1. MnAs2F12 in P-1, no. 2, 2D form, 2 monolayers: HSE06 hybrid DFT highest spin moment of any atom 4.480 Bohr magnetons